Calculated properties

| compound | space group | system | theory | remark | result |
|---|---|---|---|---|---|
| zeta-Nb2O5 | - | Li_i defect, each chemical potential set to the energy per atom of the pure element | rev-vdW-DF2 with HSE06 band edges | a lower state may be missing; not checked against measurements | formation energy (EF = Eg/2) -3.47 eV; thermodynamically stable charge state at EF = E_VBM + Eg/2 1 e |
| CH3CHC(O)CHCHCHC + O → CH3CHC(O)CCHCHC + OH reaction with all species adsorbed on Ir(111) | - | - | r2SCAN+rVV10//rev-vdW-DF2 | the same calculation in rev-vdW-DF2 missed its lab check | reaction barrier referenced to the separately adsorbed reactants 1.40 eV |
| Si-I | - | F_i-Zn_Si, charge 0, Cs symmetry, local vibrational mode: the only one, mainly a stretch of Si-F | DFT (r2SCAN) | - | mode kinetic energy fraction on the defect F 0.64; squared amplitude of the normalized mass-weighted eigenvector on a Si atom 1.64 Å from the defect F 0.36; displacement angle θ relative to ⟨111⟩ (defect F) 9 degrees |
| Si(001)/SiO2 interface, model 3 | - | Si dangling bond (backed by three Si, a model of the Pb1 centre) with added H near the interface, 1.1 Å from interface 1 on the Si side | HISS | one site in one model; a lower structure may be missing; the same calculation in HSE06 missed its lab check | passivation reaction energy referenced to molecular H2 (EF at Si mid-gap, negative = exothermic) -1.12 eV |
| gas-phase oxidative addition Ru(PhEt) + H2O → RuH(PhEt)(OH) | - | PhEt: ethylbenzene | ωB97X-D3(BJ) | - | Hirshfeld charge at the Ru center of the product 0.34 e |
| Ni5Al3 | Cmmm, No. 65 | - | r2SCAN+rVV10//rev-vdW-DF2 | - | E_f -0.55 eV/atom |
| second intermediate in the aqueous cleavage of the Hf-O bond of Hf(OH)3-OSi(OH)3 (a cluster model of a silicate of Hf) by HF with H3O⁺ | - | 3 further explicit waters, etchant at 1 mol/L, its parts already together, a path on which the metal first binds the new group; at this point: with the bond whole and a new group other than water on the metal | ωB97M-V/SMD//B3LYP-D4 | - | WBI(Hf–O_leaving) 0.34; partial charge on the central Hf from IAO population analysis 1.79 e; q_IAO(leaving O) -0.85 e; WBI of the newly formed Hf–F bond 0.71 |
| bare NiAl(110) | - | surface Al atom (bonded to 6 Ni and 2 Al, and to O of the adsorbate; 0.2 Å above the adsorbate-free surface's top heavy atom; one of 2 alike) beside intact adsorbed MoO2Cl2, coverage 1.08 per nm² | r2SCAN on r2SCAN+rVV10 geometries | - | ground-state QTAIM charge of Al 1.86 e; Bader charge of Al with the core hole (hole charge included) 0.61 e |
| Ge | Fd-3m, No. 227 | under [100] uniaxial tensile stress | DFT (r2SCAN) | - | smallest Christoffel matrix eigenvalue ρv² over all directions at 22.5% tensile strain 10.2 GPa |
| monoclinic ZrO2 | P21/c | Sr on Zr's site, charge -2, atom: O with 2 Zr at 1.95 to 2.06 Å and 1 Sr at 2.30 Å, 2.3 Å from the defect | HSE06 ΔSCF on r2SCAN geometries | such values missed their lab check | ΔEB(O 1s) relative to the same site in the perfect lattice -0.93 eV; O 1s core-level shift with respect to the site-averaged pristine bulk value -1.18 eV |
| ZrB2 | P6/mmm | AlB2-type structure, in shear on (11-22) along [-1-123], other stresses relaxed | DFT (r2SCAN) | - | true shear stress at a shear strain of 1.4% 2.63 GPa; true shear stress at a shear strain of 3.5% 6.60 GPa; true shear stress at a shear strain of 7% 13.2 GPa; true shear stress at a shear strain of 10.5% 19.5 GPa; true shear stress at a shear strain of 14% 25.4 GPa; true shear stress at a shear strain of 17.5% 30.7 GPa |
| bare W(100) | - | one impact of a neutral 25 eV He atom, incident along the normal, on a line that passes 1.46 Å from W at the top and 1.59 Å from W at the top, slab at 0 K, depths below the host's highest atom, negative above it | r2SCAN molecular dynamics | one trajectory, not a mean | distance between the projectile and the closest atom at time 12.5 fs 1.22 angstrom; distance between the projectile and the closest atom at time 15.7 fs 1.41 angstrom; distance between the projectile and the closest atom at time 34.3 fs 1.35 angstrom; distance between the projectile and the closest atom at time 44.2 fs 1.07 angstrom; distance between the projectile and the closest atom at time 52.7 fs 1.79 angstrom; distance between the projectile and the closest atom at time 78.7 fs 1.72 angstrom |
| amorphous indium zinc oxide with an atomic In:Zn ratio of 2:1 | - | O atom (bonded to 2 In and 2 Zn at 1.96 to 2.14 Å), pristine, quenched model 1 | LAK on r2SCAN geometries | such values missed their lab check; a learned potential made the glass | oxygen-17 quadrupolar coupling C_Q 2.40 MHz |
| gas-phase reaction TaMeF4 → TaMeF3 + F | - | - | r2SCAN-D4//PBE0-D3(BJ) | - | bond dissociation enthalpy at 298 K 597.4 kJ mol⁻¹ |
| CaPtSi | Pnma | r2SCAN structure, axes b < a < c | r2SCAN + Boltzmann transport with a constant relaxation time | this method missed its lab check on Hall coefficients for a constant mean free path; a component's sign depends on the scattering that is assumed | ordinary RH (B ∥ a, B → 0, 295 K) 3.57 ×10⁻¹⁰ m³/C; ordinary RH (B ∥ b, B → 0, 295 K) -2.26 ×10⁻¹⁰ m³/C; ordinary weak-field Hall coefficient at 295 K with the field along the c axis (negative for electron-like carriers) 1.25 ×10⁻¹⁰ m³/C; orientationally averaged weak-field ordinary Hall coefficient at 295 K 0.850 ×10⁻¹⁰ m³/C |
| 4H-SiC | P63mc, No. 186 | V_C-F_C, 4H polytype, charge 0, spin 1/2, on the quasi-cubic site of C and the quasi-cubic site of C, about C1 symmetry, nucleus: C with 4 Si at 1.86 to 1.89 Å, 1.86 Å from the atom with the most spin | PBEsol on HSE06 geometries | - | isotropic HFCC for ¹³C 1.34 MHz; axial component b of the carbon-13 hyperfine tensor (A∥ = a + 2b) 3.09 MHz; spin density integrated over the atom's Voronoi cell 0.034 electrons |
| CH2CHCH2 on Al/Co-terminated CoAl(110) | - | - | rev-vdW-DF2 | - | shortest C-Co distance (adsorbate C, surface Co) 2.03 angstrom; longest carbon-hydrogen bond length in the adsorbate 1.10 angstrom; longest C-C bond length in the adsorbate 1.47 angstrom |
| the product complex of the gas-phase abstraction MoOF4 + H → MoOF3 + HF | - | doublet | PW6B95-D3(BJ)//ωB97X-D3(BJ) | not checked against measurements | enthalpy change from the free reactants at 298 K -189.1 kJ mol⁻¹ |
| reaction Al(N(CH3)2)2(acac)* → Al(N(CH3)2)2* + acac* on Al-terminated RuAl(100) | - | acac: acetylacetonate | rev-vdW-DF2 | - | dTS(Al-O), breaking bond 4.06 angstrom; magnitude of the imaginary frequency at the transition state in the rigid-slab approximation 74 cm⁻¹; ZPE correction to the forward barrier -0.03 eV |
| P42/nmc-phase HfO2 whose cation sites are 3.12% Cd and whose O sites are 1.56% vacant, the vacancies compensating the dopant | - | 0 GPa, Hf31CdO63 quasirandom supercell, single configuration | DFT (PBEsol) | not checked against measurements; the tetragonal cell has distorted in this method | smallest of the three pseudocubic lattice parameters 5.059 angstrom; intermediate-length cell edge in the pseudocubic setting 5.066 angstrom; long-axis lattice parameter of the pseudocubic cell 5.168 angstrom |
| MoPt2-type VNi2 | - | - | DFT (PBEsol) | not checked against measurements | (ħω_p,a)² 47.3 eV²; square of the intraband plasma energy along the b axis 29.3 eV²; c-axis Drude plasma energy squared 10.8 eV² |
| bare (110)-oriented molybdenum surface | - | ordered monolayer of the phosphonic acid C10H6F17O3P (R-PO(OH)2 → RPO3H* + ½ H2, R = 1H,1H,2H,2H-perfluorodecyl) | optB88-vdW on rev-vdW-DF2 geometries | this kind of calculation missed its lab check | most stable coverage by energy per molecule (among 2.38, 2.86 and 3.58) 3.58 molecules/nm² |
| the gas-phase reaction GaH2(NMe2) → GaH + HNMe2 | - | - | transition-state theory on ωB97M-V//PBE0-D3(BJ) | not checked against measurements | log10 of the high-pressure-limit unimolecular rate constant k∞ in s⁻¹ at 200 °C -14.3; log10 of the high-pressure-limit unimolecular rate constant k∞ in s⁻¹ at 300 °C -9.3; log10 of the high-pressure-limit unimolecular rate constant k∞ in s⁻¹ at 400 °C -5.9 |
| CH2C(C)CHO + O → CH2C(C)CO + OH reaction with all species adsorbed on Ru(10-15) | - | - | harmonic transition-state theory on r2SCAN+rVV10//rev-vdW-DF2 | the same calculation in rev-vdW-DF2 missed its lab check on barriers | lg(kf/s⁻¹) at 200 °C, site-normalised, unit coverages -4.2; lg(kf/s⁻¹) at 300 °C, site-normalised, unit coverages -1.2; lg(kf/s⁻¹) at 400 °C, site-normalised, unit coverages 0.9; log10 of the reverse rate constant in s⁻¹ at 300 °C, per site at unit coverages -0.1 |